First-principles data

crystal, space group, case, method, result
Hf2ZrTiN4, P2/m, +1% (001) biaxial strain, PET-OMat-S (machine-learned potential), strain energy 2.829 meV atom⁻¹; ⟨σ_∥⟩ (tension positive) 3.972 GPa
ordered In0.4Ga0.6P, R3m, -2.25% (0001) biaxial strain, PET-OMat-S (machine-learned potential), volume per atom 22 Å³ per atom